With PBEsol with spin–orbit coupling, we obtain for CaAu₂Si₂ (I4/mmm) an electron–phonon coupling constant λ of 0.38, a partial λ of the lowest three phonon branches relative to λ_tot of 34 %, a superconducting critical temperature Tc of 0.14 K, an anisotropic Tc of 0.20 K, a Tc^McMillan of 0.18 K and a superconducting transition temperature from the Allen–Dynes formula of 0.18 K.